Relaxed structures from a DFT study of the reaction O-H* + WF6 → O-WF5* + HF (first ligand exchange) on hydroxylated hexagonal La2O3(0001), with 10.0 OH per nm²

They can include metastable forms and reference structures, such as a clean host or a free molecule. Learned potentials proposed many of the starting structures, and made any amorphous part.

A slab (F6H12La36O60W), relaxed in r2SCAN+rVV10 with the first 45 atoms held:
115
Lattice="11.7859 0 0 -5.893 10.2069 0 0 0 27.5" pbc="T T F"
O 1.963 1.134 6
O 5.891 1.134 6
O 9.82 1.134 6
O -0.001 4.536 6
O 3.927 4.536 6
O 7.856 4.536 6
O -1.966 7.938 6
O 1.963 7.938 6
O 5.891 7.938 6
La -0.001 2.267 6.603
La 3.928 2.267 6.603
La 7.856 2.267 6.603
La -1.965 5.67 6.603
La 1.963 5.67 6.603
La 5.892 5.67 6.603
La -3.93 9.072 6.603
La -0.001 9.072 6.603
La 3.928 9.072 6.603
O 3.926 0 8.106
O 7.855 0 8.106
O 11.784 0 8.106
O 1.962 3.402 8.106
O 5.891 3.402 8.106
O 9.82 3.402 8.106
O -0.002 6.805 8.106
O 3.926 6.805 8.106
O 7.855 6.805 8.106
La 1.96 1.131 9.585
La 5.888 1.131 9.585
La 9.817 1.131 9.585
La -0.005 4.533 9.585
La 3.924 4.533 9.585
La 7.853 4.533 9.585
La -1.969 7.936 9.585
La 1.96 7.936 9.585
La 5.888 7.936 9.585
O -0.004 2.265 10.241
O 3.924 2.265 10.241
O 7.853 2.265 10.241
O -1.968 5.668 10.241
O 1.96 5.668 10.241
O 5.889 5.668 10.241
O -3.933 9.07 10.241
O -0.004 9.07 10.241
O 3.924 9.07 10.241
O 5.877 1.022 12.045
O 1.9 1.183 12.022
O 9.877 1.178 12.027
O 5.875 7.936 11.956
O 3.968 4.57 12.081
O 7.788 4.591 12.067
O 1.94 7.896 12.134
O -1.91 7.876 12.165
O 0.02 4.56 12.263
La 3.905 2.228 12.65
La 7.868 2.241 12.67
La 5.879 5.78 12.728
La 0.015 9.04 12.667
La -4.001 9.109 12.703
La -0.025 2.222 12.827
La -2.039 5.596 12.76
La 2.062 5.642 12.789
La 3.991 9.12 12.764
O 5.843 2.844 14.139
O -5.778 10.006 14.105
O 9.245 3.305 14.272
O -4.046 7.173 14.277
O 4.051 7.253 14.282
O 3.648 0.104 14.421
O 8.068 0.323 14.398
O 2.587 3.164 14.377
H 5.895 3.705 14.639
O 0.039 8.621 15.098
O 5.862 5.187 15.237
O 1.789 5.761 15.193
O -1.618 5.908 15.182
O -0.073 2.434 15.391
La 5.921 0.808 15.539
La 1.923 1.337 15.742
La -2.19 8.068 15.7
La 8.095 4.711 15.821
La 5.873 7.741 15.772
La 9.654 1.466 15.908
La 3.736 4.504 15.948
La 2.135 7.927 15.996
La 0.022 4.66 16.288
O 4.218 9.363 16.541
O 7.397 2.477 16.566
O 4.215 2.034 16.796
O -4.159 9.402 16.816
O 4.006 6.558 17.224
O 7.855 6.671 17.192
O 1.885 3.469 17.385
O -1.959 3.684 17.366
O 1.259 9.966 17.442
H 7.374 2.409 17.536
H 4.069 9.342 17.502
O 0.564 6.767 17.627
H -4.01 9.081 17.711
H 4.311 2.009 17.755
H -0.609 7.83 18.018
H -3.714 6.77 18.123
H 3.908 6.845 18.138
O -1.402 8.455 18.076
H 9.574 3.37 18.241
H 2.057 3.325 18.319
F 9.204 0.924 18.435
H 0.918 6.768 18.525
H -1.146 9.136 18.72
F 3.01 8.809 18.862
W 7.543 0.01 19.166
F 7.254 1.916 19.214
F 5.657 0.313 19.505
F 0.959 8.616 19.905
F 8.406 0.277 20.812

A slab (F6H12La36O60W), relaxed in r2SCAN+rVV10 with the first 45 atoms held:
115
Lattice="11.7859 0 0 -5.893 10.2069 0 0 0 27.5" pbc="T T F"
O 1.963 1.134 6
O 5.891 1.134 6
O 9.82 1.134 6
O -0.001 4.536 6
O 3.927 4.536 6
O 7.856 4.536 6
O -1.966 7.938 6
O 1.963 7.938 6
O 5.891 7.938 6
La -0.001 2.267 6.603
La 3.928 2.267 6.603
La 7.856 2.267 6.603
La -1.965 5.67 6.603
La 1.963 5.67 6.603
La 5.892 5.67 6.603
La -3.93 9.072 6.603
La -0.001 9.072 6.603
La 3.928 9.072 6.603
O 3.926 0 8.106
O 7.855 0 8.106
O 11.784 0 8.106
O 1.962 3.402 8.106
O 5.891 3.402 8.106
O 9.82 3.402 8.106
O -0.002 6.805 8.106
O 3.926 6.805 8.106
O 7.855 6.805 8.106
La 1.96 1.131 9.585
La 5.888 1.131 9.585
La 9.817 1.131 9.585
La -0.005 4.533 9.585
La 3.924 4.533 9.585
La 7.853 4.533 9.585
La -1.969 7.936 9.585
La 1.96 7.936 9.585
La 5.888 7.936 9.585
O -0.004 2.265 10.241
O 3.924 2.265 10.241
O 7.853 2.265 10.241
O -1.968 5.668 10.241
O 1.96 5.668 10.241
O 5.889 5.668 10.241
O -3.933 9.07 10.241
O -0.004 9.07 10.241
O 3.924 9.07 10.241
O 5.876 1.056 12.008
O 1.907 1.153 12.016
O 9.872 1.208 12.037
O 5.887 7.921 11.955
O 3.959 4.568 12.119
O 7.763 4.565 12.06
O 1.948 7.912 12.12
O -1.892 7.875 12.183
O 0.016 4.55 12.308
La 3.901 2.215 12.693
La 7.836 2.231 12.713
La -2.067 5.598 12.749
La 5.88 5.766 12.739
La -3.974 9.08 12.698
La 0.03 9.087 12.669
La 3.999 9.142 12.722
La 0.009 2.212 12.794
La 2.053 5.663 12.789
O -5.709 9.903 14.142
O 5.792 2.729 14.245
O -4.026 7.11 14.323
O 4.024 7.338 14.266
O 3.634 0.111 14.396
O 8.137 0.282 14.402
O 2.463 3.156 14.376
O 9.093 3.337 14.403
H 5.89 3.599 14.705
O 0.118 8.643 15.034
O -1.564 5.891 15.069
O 5.833 5.185 15.228
O 1.796 5.796 15.216
O -0.156 2.324 15.298
La -2.07 8.084 15.634
La 1.871 1.244 15.714
La 5.869 7.807 15.712
La 5.895 0.752 15.842
La 8.073 4.796 15.893
La 2.232 8.025 15.876
La 9.522 1.467 15.965
La 0.003 4.527 16.037
La 3.704 4.502 15.963
O 7.328 2.571 16.68
O -4.055 9.239 16.717
O 4.456 9.496 16.724
O 4.095 2.112 16.801
O 3.839 6.624 17.184
O -1.865 3.614 17.336
O 1.809 10.033 17.294
O 1.778 3.502 17.389
O -2.866 6.608 17.538
O -1.023 9.334 17.544
H 7.322 2.675 17.639
H 4.173 9.344 17.633
O 0.327 7.146 17.659
H -0.211 8.022 17.736
H -4.099 9.039 17.667
H 3.955 2.084 17.753
H 4.327 6.675 18.015
F 6.456 7.022 18.056
H -2.126 3.81 18.246
H 1.388 9.933 18.154
H 1.786 3.388 18.343
F 7.257 4.848 18.316
H -1.62 9.45 18.291
H 0.392 6.828 18.567
W -3.655 6.48 19.122
F -3.921 8.378 19.327
F -2.735 4.939 19.764
F -2.162 7.126 20.077
F 6.846 6.254 20.476

A slab (F6H12La36O60W), relaxed in r2SCAN+rVV10 with the first 45 atoms held:
115
Lattice="11.7859 0 0 -5.893 10.2069 0 0 0 27.5" pbc="T T F"
O 1.963 1.134 6
O 5.892 1.134 6
O 9.82 1.134 6
O -0.001 4.536 6
O 3.927 4.536 6
O 7.856 4.536 6
O -1.966 7.938 6
O 1.963 7.938 6
O 5.892 7.938 6
La -0.001 2.267 6.603
La 3.928 2.267 6.603
La 7.856 2.267 6.603
La -1.965 5.67 6.603
La 1.963 5.67 6.603
La 5.892 5.67 6.603
La -3.93 9.072 6.603
La -0.001 9.072 6.603
La 3.928 9.072 6.603
O 3.926 0 8.106
O 7.855 0 8.106
O 11.784 0 8.106
O 1.962 3.402 8.106
O 5.891 3.402 8.106
O 9.82 3.402 8.106
O -0.002 6.805 8.106
O 3.926 6.805 8.106
O 7.855 6.805 8.106
La 1.96 1.131 9.585
La 5.888 1.131 9.585
La 9.817 1.131 9.585
La -0.005 4.533 9.585
La 3.924 4.533 9.585
La 7.853 4.533 9.585
La -1.969 7.936 9.585
La 1.96 7.936 9.585
La 5.888 7.936 9.585
O -0.004 2.265 10.241
O 3.924 2.265 10.241
O 7.853 2.265 10.241
O -1.968 5.668 10.241
O 1.96 5.668 10.241
O 5.889 5.668 10.241
O -3.933 9.07 10.241
O -0.004 9.07 10.241
O 3.924 9.07 10.241
O 5.877 1.031 12.021
O 1.909 1.186 12.021
O 9.868 1.179 12.025
O 5.881 7.938 11.957
O 3.974 4.567 12.086
O 7.779 4.582 12.079
O 1.94 7.895 12.147
O -1.913 7.878 12.17
O 0.018 4.558 12.251
La 3.913 2.222 12.662
La 7.857 2.226 12.686
La -2.037 5.593 12.746
La 5.877 5.782 12.726
La -4 9.119 12.704
La 0.013 9.056 12.668
La -0.025 2.215 12.829
La 2.056 5.632 12.776
La 3.996 9.128 12.752
O -5.789 10.051 14.069
O 5.837 2.772 14.195
O 9.241 3.29 14.276
O -4.045 7.193 14.296
O 4.062 7.251 14.279
O 3.645 0.109 14.444
O 8.072 0.29 14.419
O 2.583 3.174 14.375
H 5.89 3.639 14.674
O -1.624 5.904 15.148
O 0.043 8.637 15.064
O 5.864 5.179 15.237
O 1.782 5.774 15.185
O -0.066 2.461 15.401
La 5.914 0.771 15.674
La 1.925 1.36 15.75
La -2.182 8.062 15.696
La 8.098 4.706 15.81
La 5.882 7.729 15.774
La 9.668 1.469 15.911
La 3.726 4.531 15.942
La 2.161 7.965 15.897
La 0.011 4.699 16.288
O 4.25 9.363 16.514
O 7.412 2.485 16.587
O 4.192 2.104 16.808
O -4.183 9.399 16.786
O 3.972 6.591 17.223
O 7.91 6.687 17.21
O 1.875 3.538 17.408
O -1.963 3.731 17.368
O 0.395 6.985 17.498
H 4.161 9.328 17.483
O 1.564 10.018 17.491
H 7.433 2.43 17.559
H -0.442 8.364 17.744
H -4.05 9.095 17.689
O -1.102 9.139 17.747
H 4.209 2.101 17.771
H 3.891 6.894 18.135
H 9.59 3.37 18.232
H -3.776 6.662 18.166
H 2.007 3.402 18.35
H 0.673 6.952 18.422
F 9.501 1.021 18.489
H -0.907 9.622 18.571
F 3.417 8.959 19.03
W 7.868 0.065 19.212
F 7.527 1.975 19.205
F 5.996 0.348 19.654
F 1.281 8.602 19.804
F 8.57 0.378 20.926

A slab (F5H11La36O60W), relaxed in r2SCAN+rVV10 with the first 45 atoms held:
113
Lattice="11.7859 0 0 -5.893 10.2069 0 0 0 27.5" pbc="T T F"
O 1.963 1.134 6
O 5.891 1.134 6
O 9.82 1.134 6
O -0.001 4.536 6
O 3.927 4.536 6
O 7.856 4.536 6
O -1.966 7.938 6
O 1.963 7.938 6
O 5.891 7.938 6
La -0.001 2.267 6.603
La 3.928 2.267 6.603
La 7.856 2.267 6.603
La -1.965 5.67 6.603
La 1.963 5.67 6.603
La 5.892 5.67 6.603
La -3.93 9.072 6.603
La -0.001 9.072 6.603
La 3.928 9.072 6.603
O 3.926 0 8.106
O 7.855 0 8.106
O 11.784 0 8.106
O 1.962 3.402 8.106
O 5.891 3.402 8.106
O 9.82 3.402 8.106
O -0.002 6.805 8.106
O 3.926 6.805 8.106
O 7.855 6.805 8.106
La 1.96 1.131 9.585
La 5.888 1.131 9.585
La 9.817 1.131 9.585
La -0.005 4.533 9.585
La 3.924 4.533 9.585
La 7.853 4.533 9.585
La -1.969 7.936 9.585
La 1.96 7.936 9.585
La 5.888 7.936 9.585
O -0.004 2.265 10.241
O 3.924 2.265 10.241
O 7.853 2.265 10.241
O -1.968 5.668 10.241
O 1.96 5.668 10.241
O 5.889 5.668 10.241
O -3.933 9.07 10.241
O -0.004 9.07 10.241
O 3.924 9.07 10.241
O 5.885 1.051 12.031
O 1.895 1.17 12.041
O 9.887 1.171 12.037
O 5.891 7.918 11.959
O 3.975 4.577 12.096
O 7.798 4.579 12.083
O -1.925 7.899 12.131
O 1.92 7.897 12.122
O -0.005 4.548 12.26
La 3.899 2.228 12.688
La 7.878 2.231 12.672
La -2.046 5.635 12.739
La 2.031 5.64 12.749
La 5.888 5.767 12.718
La -3.996 9.105 12.746
La 0.001 9.07 12.65
La 3.987 9.104 12.745
La -0.005 2.219 12.851
O 5.889 9.879 14.129
O 5.904 2.846 14.152
O 2.498 3.24 14.329
O 9.259 3.236 14.328
O -4.004 7.217 14.315
O 4.005 7.234 14.324
O 8.105 0.249 14.428
O 3.657 0.248 14.481
H 5.884 3.69 14.669
O -0.011 8.7 15.011
O -1.678 5.863 15.117
O 1.661 5.874 15.132
O 5.876 5.239 15.231
O -0.023 2.343 15.415
La 5.923 0.837 15.656
La 5.888 7.819 15.724
La 3.679 4.713 15.817
La 8.071 4.706 15.82
La 2.054 1.432 15.884
La 9.675 1.421 15.87
La -2.074 7.996 15.862
La 2.055 8.044 15.904
La -0.009 4.646 16.183
O 4.297 2.419 16.657
O 7.436 2.505 16.69
O -4.137 9.357 16.71
O 4.356 9.449 16.781
O 7.917 6.62 17.264
O 3.845 6.68 17.254
O -0.051 6.963 17.294
O -1.898 3.62 17.384
O 1.908 3.684 17.37
O 1.567 9.989 17.366
H 7.473 2.222 17.61
H 4.405 2.477 17.613
O -1.378 9.877 17.648
H -4.181 9.172 17.654
H 3.995 9.294 17.66
H 3.86 6.672 18.215
H -3.793 6.786 18.207
H -0.048 7.137 18.24
H 1.206 9.833 18.244
H 2.102 3.437 18.278
H 9.623 3.616 18.307
F 2.61 1.07 18.765
W -1.804 10.205 19.315
F 5.127 1.561 19.382
F -2.948 8.719 19.423
F -0.393 9.223 20.028
F 3.529 0.416 21.081

A slab (F5H11La36O60W), relaxed in r2SCAN+rVV10 with the first 45 atoms held:
113
Lattice="11.7859 0 0 -5.893 10.2069 0 0 0 27.5" pbc="T T F"
O 1.963 1.134 6
O 5.891 1.134 6
O 9.82 1.134 6
O -0.001 4.536 6
O 3.927 4.536 6
O 7.856 4.536 6
O -1.966 7.938 6
O 1.963 7.938 6
O 5.891 7.938 6
La -0.001 2.267 6.603
La 3.928 2.267 6.603
La 7.856 2.267 6.603
La -1.965 5.67 6.603
La 1.963 5.67 6.603
La 5.892 5.67 6.603
La -3.93 9.072 6.603
La -0.001 9.072 6.603
La 3.928 9.072 6.603
O 3.926 0 8.106
O 7.855 0 8.106
O 11.784 0 8.106
O 1.962 3.402 8.106
O 5.891 3.402 8.106
O 9.82 3.402 8.106
O -0.002 6.805 8.106
O 3.926 6.805 8.106
O 7.855 6.805 8.106
La 1.96 1.131 9.585
La 5.888 1.131 9.585
La 9.817 1.131 9.585
La -0.005 4.533 9.585
La 3.924 4.533 9.585
La 7.853 4.533 9.585
La -1.969 7.936 9.585
La 1.96 7.936 9.585
La 5.888 7.936 9.585
O -0.004 2.265 10.241
O 3.924 2.265 10.241
O 7.853 2.265 10.241
O -1.968 5.668 10.241
O 1.96 5.668 10.241
O 5.889 5.668 10.241
O -3.933 9.07 10.241
O -0.004 9.07 10.241
O 3.924 9.07 10.241
O 5.875 1.05 12.011
O 1.882 1.16 12.038
O 9.898 1.173 12.039
O 5.886 7.939 11.964
O 3.965 4.577 12.114
O 7.789 4.567 12.086
O -1.902 7.873 12.099
O 1.94 7.914 12.133
O -0.006 4.555 12.244
La 3.893 2.215 12.671
La 7.859 2.207 12.688
La -2.06 5.638 12.745
La 2.028 5.65 12.749
La 5.891 5.782 12.714
La -3.942 9.063 12.727
La -0.007 9.081 12.674
La 3.987 9.112 12.75
La -0.008 2.253 12.811
O 5.835 2.79 14.191
O -5.688 9.9 14.231
O 2.438 3.187 14.308
O 9.221 3.228 14.33
O -4.001 7.109 14.286
O 4.037 7.268 14.308
O 3.651 0.117 14.355
O 8.152 0.247 14.391
H 5.885 3.66 14.658
O 0.039 8.684 15.021
O -1.6 5.834 15.129
O 5.843 5.205 15.198
O 1.716 5.813 15.151
O -0.086 2.377 15.465
La 1.876 1.17 15.624
La 5.924 7.775 15.745
La 5.84 0.803 15.764
La 3.704 4.609 15.774
La 8.069 4.723 15.776
La 9.585 1.434 15.917
La 2.114 8.022 15.898
La -1.979 7.994 15.983
La -0.012 4.648 16.191
O 3.963 2.302 16.668
O 7.292 2.56 16.697
O 4.395 9.443 16.725
O -4.089 9.285 16.812
O 3.933 6.623 17.189
O -2.007 3.645 17.324
O 7.93 6.577 17.291
O 0.055 6.895 17.305
O 1.714 9.995 17.325
O -1.177 9.751 17.532
H 4.057 2.234 17.625
H 7.453 2.396 17.632
H 4.018 9.328 17.605
H -4.142 9.176 17.766
O 2.094 4.144 17.876
H 1.074 9.879 18.039
H 3.892 6.581 18.148
H -1.826 10.165 18.107
H 0.009 7.231 18.205
F 1.326 1.726 18.278
H -1.998 3.688 18.284
H 7.931 6.581 18.251
F -0.017 3.821 19.349
W 1.772 3.254 19.355
F 3.501 2.546 19.513
F 2.239 4.581 20.549
F 1.243 2.111 20.773

A slab (F5H11La36O60W), relaxed in r2SCAN+rVV10 with the first 45 atoms held:
113
Lattice="11.7859 0 0 -5.893 10.2069 0 0 0 27.5" pbc="T T F"
O 1.963 1.134 6
O 5.892 1.134 6
O 9.82 1.134 6
O -0.001 4.536 6
O 3.927 4.536 6
O 7.856 4.536 6
O -1.966 7.938 6
O 1.963 7.938 6
O 5.892 7.938 6
La -0.001 2.267 6.603
La 3.928 2.267 6.603
La 7.856 2.267 6.603
La -1.965 5.67 6.603
La 1.963 5.67 6.603
La 5.892 5.67 6.603
La -3.93 9.072 6.603
La -0.001 9.072 6.603
La 3.928 9.072 6.603
O 3.926 0 8.106
O 7.855 0 8.106
O 11.784 0 8.106
O 1.962 3.402 8.106
O 5.891 3.402 8.106
O 9.82 3.402 8.106
O -0.002 6.805 8.106
O 3.926 6.805 8.106
O 7.855 6.805 8.106
La 1.96 1.131 9.585
La 5.888 1.131 9.585
La 9.817 1.131 9.585
La -0.005 4.533 9.585
La 3.924 4.533 9.585
La 7.853 4.533 9.585
La -1.969 7.936 9.585
La 1.96 7.936 9.585
La 5.888 7.936 9.585
O -0.004 2.265 10.241
O 3.924 2.265 10.241
O 7.853 2.265 10.241
O -1.968 5.668 10.241
O 1.96 5.668 10.241
O 5.889 5.668 10.241
O -3.933 9.07 10.241
O -0.004 9.07 10.241
O 3.924 9.07 10.241
O 5.892 1.033 12.02
O 1.886 1.148 12.045
O 9.891 1.181 12.047
O 5.882 7.946 11.964
O 3.977 4.567 12.097
O 7.785 4.573 12.082
O -1.93 7.892 12.116
O 1.929 7.906 12.129
O 0.005 4.568 12.255
La 3.907 2.206 12.669
La 7.861 2.227 12.677
La -2.058 5.638 12.748
La 2.053 5.646 12.743
La 5.89 5.786 12.72
La -0.011 9.06 12.673
La 0.003 2.258 12.793
La -3.974 9.074 12.76
La 3.978 9.112 12.767
O 5.842 2.778 14.187
O 2.492 3.174 14.305
O 9.254 3.273 14.304
O -4.067 7.159 14.309
O 4.018 7.316 14.339
O 5.969 9.833 14.291
O 3.665 0.15 14.428
O 8.158 0.283 14.441
H 5.9 3.665 14.633
O 0.076 8.676 15.038
O 1.754 5.792 15.13
O -1.652 5.91 15.097
O 5.869 5.182 15.162
O -0.052 2.335 15.321
La 5.923 0.807 15.719
La 1.976 1.307 15.74
La 5.919 7.793 15.744
La 9.673 1.479 15.821
La 3.729 4.545 15.841
La 8.081 4.747 15.803
La 2.071 7.884 15.965
La -1.978 8.022 16.007
La -0.005 4.611 16.121
O 7.413 2.519 16.647
O 4.197 2.253 16.718
O -4.167 9.412 16.902
O 4.068 6.534 17.121
O 4.123 9.376 17.126
O 0.019 6.843 17.241
O 1.852 3.541 17.342
O -1.929 3.75 17.293
O 7.91 6.667 17.265
H 7.615 2.288 17.562
O -1.009 9.699 17.558
O 1.7 9.991 17.592
H 4.12 2.241 17.676
H -4.188 9.118 17.818
H 4.014 6.72 18.065
H 0.876 9.735 18.053
H 9.707 3.389 18.171
H 7.866 6.601 18.223
H 0.14 7.121 18.154
H -1.563 10.092 18.237
H 1.924 3.495 18.299
F 9.274 1.327 18.353
F 2.289 7.96 18.622
W 3.405 9.579 18.753
F 4.384 8.13 19.5
F 10.748 0.162 19.658
F 2.254 10.018 20.18

A slab (F5H11La36O60W), relaxed in r2SCAN+rVV10 with the first 45 atoms held:
113
Lattice="11.7859 0 0 -5.893 10.2069 0 0 0 27.5" pbc="T T F"
O 1.963 1.134 6
O 5.891 1.134 6
O 9.82 1.134 6
O -0.001 4.536 6
O 3.927 4.536 6
O 7.856 4.536 6
O -1.966 7.938 6
O 1.963 7.938 6
O 5.891 7.938 6
La -0.001 2.267 6.603
La 3.928 2.267 6.603
La 7.856 2.267 6.603
La -1.965 5.67 6.603
La 1.963 5.67 6.603
La 5.892 5.67 6.603
La -3.93 9.072 6.603
La -0.001 9.072 6.603
La 3.928 9.072 6.603
O 3.926 0 8.106
O 7.855 0 8.106
O 11.784 0 8.106
O 1.962 3.402 8.106
O 5.891 3.402 8.106
O 9.82 3.402 8.106
O -0.002 6.805 8.106
O 3.926 6.805 8.106
O 7.855 6.805 8.106
La 1.96 1.131 9.585
La 5.888 1.131 9.585
La 9.817 1.131 9.585
La -0.005 4.533 9.585
La 3.924 4.533 9.585
La 7.853 4.533 9.585
La -1.969 7.936 9.585
La 1.96 7.936 9.585
La 5.888 7.936 9.585
O -0.004 2.265 10.241
O 3.924 2.265 10.241
O 7.853 2.265 10.241
O -1.968 5.668 10.241
O 1.96 5.668 10.241
O 5.889 5.668 10.241
O -3.933 9.07 10.241
O -0.004 9.07 10.241
O 3.924 9.07 10.241
O 5.865 1.052 12.004
O 5.909 7.946 11.959
O 1.879 1.147 12.064
O 9.863 1.158 12.075
O 3.978 4.585 12.109
O 7.8 4.57 12.062
O -1.886 7.858 12.12
O 1.945 7.92 12.148
O -0.02 4.585 12.207
La 3.892 2.229 12.67
La 7.819 2.217 12.689
La -0.021 2.294 12.733
La 5.896 5.781 12.712
La -3.917 9.045 12.705
La -0.003 9.086 12.692
La -2.074 5.617 12.822
La 2.03 5.649 12.767
La 3.997 9.074 12.758
O 4.106 7.156 14.247
O 3.755 0.191 14.313
O 5.756 2.782 14.27
O 2.455 3.232 14.308
O -3.866 7.204 14.329
O 6.051 9.82 14.259
O 8.027 0.264 14.448
O 9.029 3.243 14.381
H 5.979 3.67 14.657
O 0.007 8.681 15.078
O -0.167 2.421 15.169
O 6.023 5.215 15.155
O -1.566 5.688 15.24
O 1.728 5.845 15.153
La 1.814 1.144 15.461
La 5.8 0.79 15.732
La 3.826 4.682 15.703
La 5.975 7.79 15.75
La 9.645 1.424 15.819
La 8.119 4.64 16
La -1.997 7.851 15.972
La 2.066 7.978 15.997
La 0.182 4.517 16.318
O 4.243 9.437 16.742
O 3.757 2.137 16.843
O 7.396 2.364 16.781
O -4.04 9.307 16.764
O 4.033 6.742 17.129
O 7.931 6.596 17.338
O 0.064 6.841 17.316
O -1.827 3.486 17.391
F 1.295 2.213 17.565
H 4.194 9.058 17.626
O 1.246 9.736 17.569
H 7.254 2.401 17.734
H -3.951 9.568 17.69
O -1.264 9.577 17.739
O 2.396 4.372 17.783
F 4.786 4.063 17.943
H 4.071 6.278 17.974
H -0.298 9.568 18.015
H 1.786 10.183 18.224
H -1.867 3.37 18.345
H -3.931 6.879 18.253
H 0.108 7.057 18.252
H -1.819 10.172 18.303
W 3.139 2.866 18.418
F 2.95 0.907 18.887
F 4.379 2.752 19.813
F 1.905 2.962 19.853
